Ba₂IrO₆Zr (Fm-3m) by r²SCAN -> shear modulus 88.2 GPa, Young's modulus 227 GPa, Poisson ratio 0.29, density 7.87 g/cm³, hydrostatic bulk modulus 179 GPa, universal anisotropy index 0.12
CuF₉K₃Pd₂ (C2/m) by r2SCAN+U -> field gradient Vzz (Cu) 26.9 ×10²¹ V/m², field gradient's asymmetry (Cu) 0.01, quadrupole coupling size (Cu) 143 MHz, highest NQR line (Cu) 71.5 MHz
AgMn₃Pt₁₂ (P4/mmm) by r²SCAN -> mean Bader charge (Mn) 1.13 e, mean Bader charge (Pt) -0.31 e, mean Bader charge (Ag) 0.33 e
InIr₂Mg₂ (Immm) by r²SCAN -> states at Fermi level with spin-orbit coupling 0.33 per eV per atom
F₇O₅V₄ (P1) by r2SCAN+U -> other spins edge below the valence band top 1.65 eV, other spins edge above the conduction band bottom 0.71 eV
alpha-RbN3 (I4/mcm) by r²SCAN -> elastic constant (C11) 38.6 GPa, elastic constant (C12) 16.2 GPa, elastic constant (C13) 13.1 GPa, elastic constant (C33) 30.1 GPa, elastic constant (C44) 8.8 GPa, elastic constant (C66) 13.6 GPa
Al₃Ni₁₂V (P4/mmm) by r²SCAN -> mean Bader basin volume (V) 8.9 Å³, mean Bader basin volume (Ni) 12.5 Å³, mean Bader basin volume (Al) 5.0 Å³
Cl₆Cs₂FePb (Immm) by r2SCAN+U+rVV10 -> hole mass (along a) 15 m_e, hole mass (along c) 21 m_e, hole mass (along b) 42 m_e